{"formula": "monoclinic CoCu3Al8", "sg": "C2, #5", "xc": "DFT (PBEsol)", "formation enthalpy [eV atom⁻¹]": -0.2}
{"formula": "monoclinic Ca2NiAs2O8", "sg": "C2/m, #12", "xc": "PBE+U", "formation enthalpy [eV atom⁻¹]": -2.3}
{"formula": "Ti2PtNiGe2", "sg": "P-4m2", "xc": "SevenNet-l3i5+D3(BJ) (machine-learned potential)", "formation enthalpy [eV atom⁻¹]": -0.8}
{"formula": "trigonal VSiC2", "sg": "P3m1, #156", "xc": "optB88-vdW", "remark": "doubtful: it includes the strain energy of another functional's geometry", "formation enthalpy [eV atom⁻¹]": -0.1}
{"formula": "InGa6P2Sb5", "sg": "R3m", "xc": "SevenNet-l3i5 (machine-learned potential)", "formation enthalpy [eV atom⁻¹]": -0.1}
{"formula": "trigonal MgZn5S5Te", "sg": "P3m1, #156", "xc": "DFT (PBE)", "formation enthalpy [eV atom⁻¹]": -0.8}
{"formula": "rhombohedral ordered Mg0.6Zn0.4O", "sg": "R-3m, #166", "xc": "vdW-DF-cx", "formation enthalpy [eV atom⁻¹]": -2.4}
{"formula": "tetragonal Mn2NiGaN", "sg": "P4/mmm, #123", "xc": "SevenNet-l3i5 (machine-learned potential)", "formation enthalpy [eV atom⁻¹]": -0.3}
{"formula": "trigonal Ge2BiGaS5", "sg": "P3m1, #156", "xc": "rev-vdW-DF2", "formation enthalpy [eV atom⁻¹]": -0.4}
{"formula": "LaBiAl2O6", "sg": "P4/mmm", "xc": "DFT (PBE)", "formation enthalpy [eV atom⁻¹]": -2.7}
{"formula": "trigonal Ga2AlSb3", "sg": "P3m1, #156", "case": "P3m1 order with 33% unlike pairs", "xc": "RPBE", "remark": "doubtful: it includes the strain energy of another functional's geometry", "formation enthalpy [eV atom⁻¹]": -0.2}
{"formula": "rhombohedral ordered Nb0.5Ta0.5C", "sg": "R3m, #160", "xc": "PET-OMAD-S (machine-learned potential)", "formation enthalpy [eV atom⁻¹]": 0.0}
{"formula": "Cu3Al", "sg": "P-3m1", "xc": "SevenNet-0 (machine-learned potential)", "formation enthalpy [eV atom⁻¹]": -0.1, "experiment": "Cu3Al (phase not stated): formation enthalpy -16.8 kcal/mol (298 K)"}
{"formula": "rhombohedral LiFeMn2O6", "sg": "R3, #146", "xc": "DFT (PBEsol)", "formation enthalpy [eV atom⁻¹]": -1.7}
{"formula": "monoclinic InB2N2P", "sg": "Cm, #8", "xc": "PET-OMat-S (machine-learned potential)", "formation enthalpy [eV atom⁻¹]": -0.2}
{"formula": "tetragonal SnWO5", "sg": "I4mm, #107", "xc": "DFT (PBEsol)", "formation enthalpy [eV atom⁻¹]": -1.8}
{"formula": "rhombohedral ordered Cd0.2Zn0.8O", "sg": "R3m, #160", "xc": "PBE+D3(BJ)", "remark": "doubtful: it includes the strain energy of another functional's geometry", "formation enthalpy [eV atom⁻¹]": -1.3}
{"formula": "hexagonal ordered Al0.5Ga0.5N", "sg": "P-6m2, #187", "xc": "PET-OMAD-S (machine-learned potential)", "remark": "doubtful: it includes the strain energy of another functional's geometry", "formation enthalpy [eV atom⁻¹]": -0.5}
{"formula": "tetragonal ReNi4", "sg": "I4/m, #87", "xc": "DFT (PBE)", "remark": "doubtful: it includes the strain energy of another functional's geometry", "formation enthalpy [eV atom⁻¹]": 0.0}
{"formula": "PtHgSb3", "sg": "I4mm", "xc": "r²SCAN+SOC", "remark": "doubtful: it includes the strain energy of another functional's geometry", "formation enthalpy [eV atom⁻¹]": 0.2}
{"formula": "hexagonal CrNbVN3", "sg": "P-62c, #190", "xc": "PET-OMat-S (machine-learned potential)", "formation enthalpy [eV atom⁻¹]": -0.8}
{"formula": "Pb6S5Se", "sg": "P-3m1", "xc": "DFT (PBE)", "remark": "doubtful: it includes the strain energy of another functional's geometry", "formation enthalpy [eV atom⁻¹]": -0.5}
{"formula": "trigonal Ga4TeSeS2", "sg": "P3m1, #156", "xc": "PET-MAD-S 1.6+D3(BJ) (machine-learned potential)", "formation enthalpy [eV atom⁻¹]": -0.7}
{"formula": "Li2LaIn", "sg": "Fm-3m", "xc": "r2SCAN meta-GGA", "formation enthalpy [eV atom⁻¹]": -0.4}
{"formula": "rhombohedral Nb3SnS8", "sg": "R3m, #160", "xc": "MACE-MPA-0 (machine-learned potential)", "remark": "doubtful: it includes the strain energy of another functional's geometry", "formation enthalpy [eV atom⁻¹]": -0.7}
{"formula": "monoclinic HNiO2", "sg": "C2/m, #12", "xc": "DFT-LDA", "remark": "doubtful: it includes the strain energy of another functional's geometry", "formation enthalpy [eV atom⁻¹]": -1.2, "experiment": "HNiO2 (phase not stated): formation enthalpy -391.2 kJ/mol (298 K)"}
{"formula": "TaCoCuAl", "sg": "Pmm2", "xc": "optB86b-vdW", "formation enthalpy [eV atom⁻¹]": -0.1}
{"formula": "tetragonal LuB4", "sg": "P4/mbm, #127", "xc": "LAK", "remark": "doubtful: it includes the strain energy of another functional's geometry", "formation enthalpy [eV atom⁻¹]": -0.6}
{"formula": "tetragonal TaTiCo6", "sg": "P4/mmm, #123", "xc": "DFT-LDA", "remark": "doubtful", "formation enthalpy [eV atom⁻¹]": -0.4}
{"formula": "rhombohedral Mg6ZnSe7", "sg": "R-3m, #166", "xc": "DFT (PBEsol)", "formation enthalpy [eV atom⁻¹]": -1.1}
{"formula": "alpha-MoO3", "sg": "Pnma, #62", "xc": "rev-vdW-DF2", "formation enthalpy [eV atom⁻¹]": -2.1, "experiment": "formation enthalpy -745.2 kJ/mol (molybdite, 298 K)"}
{"formula": "RuCo2Cu", "sg": "Cm", "xc": "DFT (PBEsol)", "remark": "doubtful: it includes the strain energy of another functional's geometry", "formation enthalpy [eV atom⁻¹]": 0.2}